DFT results

transition-state theory on optB88-vdW//r2SCAN+rVV10 run on bare Ru(0001), reaction C2H3O2* → C2H3O* + O* at a full inhibitor layer of acetic acid (bound by AcOH → C2H3O2* + ½ H2; 7.6 per nm²), 1.57 nm² cell (remark: r2SCAN+rVV10 missed its lab check on layers' densities and losses; faster ways of decomposing weren't searched; other bonds change too; the product can fall back, so it assumes a further step that takes 1 s; the products may lie far above their lowest places; with estimated vibrations) finished: log10 of net reaction events per site per second at 150 °C, disregarding competing reactions = -23.3, log10 of net reaction events per site per second at 250 °C, disregarding competing reactions = -18.8, log10 of net reaction events per site per second at 350 °C, disregarding competing reactions = -15.8, log10 of net reaction events per site per second at 450 °C, disregarding competing reactions = -13.7
r2SCAN+rVV10 run on bare (0001) face of cobalt, dicobalt hexacarbonyl tert-butylacetylene adsorbed, in-plane cell area 1.47 nm² finished: dipole moment change per cell upon adsorption (positive end outward = positive) = 0.12 e Å, ΔΦ_ads = -0.14 eV, ZPE correction to the adsorption energy = -0.19 eV, harmonic adsorption entropy at 250 °C and 1 bar = -259 J/(mol K)
transition-state theory on rev-vdW-DF2//r2SCAN+rVV10 run on GaN(0001) with three OH and one H2O per four surface Ga atoms, reaction MoF6 → MoF5* + F*, in-plane cell area 1.05 nm², pressure of the gas 10 Pa (remark: this method missed its lab check on sticking probabilities; includes a surface proton's move; other bonds change too; the polar slab has an unscreened field; the product can fall back, so it assumes a further step that takes 1 s; the saddle may be that of another motion; the slab has a lower form; with estimated vibrations) finished: log10 of net reaction events per site per second at 150 °C, disregarding competing reactions = -1.3, log10 of net reaction events per site per second at 250 °C, disregarding competing reactions = -0.7, log10 of net reaction events per site per second at 350 °C, disregarding competing reactions = -1.7, log10 of net reaction events per site per second at 450 °C, disregarding competing reactions = -3.4
transition-state theory on optB88-vdW//r2SCAN+rVV10 run on bare Cu(111), tricarbonyl(trimethylenemethane)ruthenium adsorbed on a full inhibitor layer of 1,2,4-triazole (bound by triazole → C2H2N3* + ½ H2; 5.4 per nm²), 1.48 nm² cell (remark: not checked against measurements; with estimated vibrations) finished: log10 of the molecular desorption rate constant in s⁻¹ at 150 °C = 12.0
transition-state theory on rev-vdW-DF2//r2SCAN+rVV10 run on bare W(110), reaction Al(iBu)3 → Al(iBu)2* + iBu* (Al(iBu)3 = triisobutylaluminium) at a full inhibitor layer of butanethiol (bound by BuSH → C4H9S* + ½ H2; 6.1 per nm²), less one molecule per cell,, 1.48 nm² cell, gas at 10 Pa (remark: not checked against measurements; from a constrained structure, not a true saddle; the inhibitors move aside, over an unknown barrier; the reference layer relaxed to a lower form; with estimated vibrations) finished: log10 of the rate constant from the adsorbed state in s⁻¹ at 250 °C = -51.7
r2SCAN+rVV10 run on clean TiN(100) surface, reaction AlHMe2 → C2H6Al* + H* (by C-H scission, on the surface's metal atoms; AlHMe2 = hydridodimethylaluminium) at a full inhibitor layer of butanethiol (bound by BuSH → C4H9S* + ½ H2; 5.6 per nm²), in-plane cell area 1.78 nm² (remark: an unconfirmed saddle; other bonds change too; the inhibitors move aside, over an unknown barrier; the reference layer relaxed to a lower form) finished: q_Bader of the reacting Ti atom at the transition state = 1.93 e, q_Bader of the reacting C atom at the transition state = -1.15 e, q_Bader of the reacting H atom at the transition state = 0.35 e
transition-state theory on optB88-vdW//r2SCAN+rVV10 run on aminated monoclinic HfO2(001), with 3.8 bridging NH2 and 3.8 bridging OH per nm², reaction O-H* + MoF6 → O-MoF5* + HF, 1.06 nm² cell, gas at 10 Pa (remark: r2SCAN+rVV10 missed its lab check on sticking probabilities; a lower path may exist; includes a surface proton's move; the slab has a lower form) finished: log10 of net reaction events per site per second at 150 °C, disregarding competing reactions = 3.4, log10 of net reaction events per site per second at 250 °C, disregarding competing reactions = 2.7, log10 of net reaction events per site per second at 350 °C, disregarding competing reactions = 2.3, log10 of net reaction events per site per second at 450 °C, disregarding competing reactions = 1.9
r2SCAN+rVV10 run on bare TaN(100) (cubic, distorted), reaction Hacac → acac* + H* (by O-H scission, with the H going to the surface's N; Hacac = acetylacetone (enol)), in-plane cell area 1.54 nm² (remark: a structure isn't fully relaxed; its electronic state is in doubt; the ideal slab's distortion is peculiar to this cell) finished: q_Bader of the reacting Ta atom at the transition state = 1.99 e, q_Bader of the reacting N atom at the transition state = -1.58 e, q_Bader of the reacting O atom at the transition state = -1.12 e, q_Bader of the reacting H atom at the transition state = 0.55 e
transition-state theory on rev-vdW-DF2//r2SCAN+rVV10 run on amorphous Al2O3 with 7.2×10¹⁴ OH/cm², WCl5 adsorbed on a full inhibitor layer of acetylacetone (enol) (bound by Hacac + OH* → C5H7O2* + H2O; 3.6 per nm²), less one molecule per cell,, in-plane cell area 1.11 nm² (remark: not checked against measurements; one patch of a glass that a learned potential made; the slab has a lower form; with estimated vibrations) finished: Arrhenius activation energy of molecular desorption at 400 °C = 0.94 eV, log10 of the molecular desorption rate constant in s⁻¹ at 250 °C = 8.8, log10 of the molecular desorption rate constant in s⁻¹ at 400 °C = 10.8, log10 of the molecular desorption rate constant in s⁻¹ at 550 °C = 12.1
transition-state theory on ωB97M-V//r2SCAN+rVV10 run on hydrogen-terminated 4H-SiC(0001) surface with one H bonded to each topmost Si, tetrakis(ethylmethylamido)hafnium adsorbed, in-plane cell area 1.56 nm², pressure of the gas 10 Pa (remark: not checked against measurements; on the hexagonally stacked one of this polytype's two terraces) finished: log10(θ) at adsorption-desorption equilibrium for the intact molecule, 250 °C, reactions ignored = -8.1
r2SCAN+rVV10 run on amorphous SiO2 with 4.1×10¹⁴ OH/cm², dicarbonyl(cyclopentadienyl)cobalt adsorbed on a full inhibitor layer of acetic acid (bound by AcOH + OH* → C2H3O2* + H2O; 3.4 per nm²), less one molecule per cell,, in-plane cell area 1.45 nm² (remark: not checked against measurements; one patch of a glass that a learned potential made; the slab has a lower form) finished: molecular adsorption energy (negative if bound) = -0.69 eV
transition-state theory on rev-vdW-DF2//r2SCAN+rVV10 run on wurtzite CoO(0001) with 5.7 bridging OH per nm² (a model of cobalt's native oxide), reaction O-H* + MoO2Cl2 → O-MoO2Cl* + HCl at a full inhibitor layer of acetylacetone (enol) (bound by Hacac + OH* → C5H7O2* + H2O; 2.8 per nm²), 1.40 nm² cell, gas at 10 Pa (remark: not checked against measurements; from a constrained structure, not a true saddle; the top may be a constrained point on the way into the layer; the true top may be higher; this method nearly closes the oxide's gap; with estimated vibrations) finished: log10 of net reaction events per site per second at 250 °C, disregarding competing reactions = -3.9, log10 of net reaction events per site per second at 400 °C, disregarding competing reactions = -0.3, log10 of net reaction events per site per second at 550 °C, disregarding competing reactions = 1.8
ωB97M-V//r2SCAN+rVV10 run on H-passivated Si(110) with a single H bonded to every outermost Si atom, reaction Si-H* + Ge2H6 → Si-GeH3* + GeH4, in-plane cell area 1.25 nm² (remark: r2SCAN+rVV10 missed its lab check on barriers; a lower path may exist) finished: ETS − EIS, with the adsorbed state as initial state (IS) = 2.89 eV, apparent barrier (transition state vs. separated reactants) = 2.57 eV
transition-state theory on optB88-vdW//r2SCAN+rVV10 (no better than guessing on published processes) run on clean Rh(111) vs. amorphous SiO2 with 4.1 OH/nm², initial uptake of tricarbonyl(trimethylenemethane)ruthenium with no inhibitor, 10 Pa precursor partial pressure (remark: r2SCAN+rVV10 missed its lab check on sticking probabilities; first steps on ideal surfaces, not a film's selectivity; one patch of a glass that a learned potential made; the limits are for a further step that takes 1 s or no time; the reference surface relaxed to a lower form; the slab has a lower form; this approach missed its lab check on selectivity; uptake on Rh(111) may be too high) finished: lower limit of the common logarithm of the Rh(111)-to-SiO2 uptake-rate ratio at 250 °C = 4.7, lower limit of the common logarithm of the Rh(111)-to-SiO2 uptake-rate ratio at 350 °C = 4.8, upper limit of the common logarithm of the uptake rate on Rh(111) divided by that on SiO2, 250 °C = 6.9, upper limit of the common logarithm of the uptake rate on Rh(111) divided by that on SiO2, 350 °C = 8.7
ωB97M-V//r2SCAN+rVV10 run on β-Si3N4(0001) with 6.0 OH/nm² and 6.0 NH/nm², reaction O-H* + Ru(C6H6)(chd) → O-Ru(C6H6)(chd·H)* (Ru(C6H6)(chd) = (benzene)(1,3-cyclohexadiene)ruthenium), in-plane cell area 1.50 nm² (remark: not checked against measurements; the slab has a lower form) finished: reaction energy with the products still adsorbed, referenced to the separated reactants = -0.30 eV
HSE06-D3(BJ)//r2SCAN+rVV10 run on Si0.5Ge0.5(100)-(2×1) with the dangling bond of each dimer atom saturated by one H, reaction MoF6 → MoF5* + F* (opening one of the surface's Si-Ge bonds), in-plane cell area 1.22 nm² (remark: r2SCAN+rVV10 missed its lab check on barriers; a spin crossing wasn't calculated; an electron probably moves on adsorption; from a constrained structure, not a true saddle; its electronic state is in doubt; one random arrangement of the alloy; the path was followed in a higher electronic state) finished: ETS − EIS, with the adsorbed state as initial state (IS) = 0.44 eV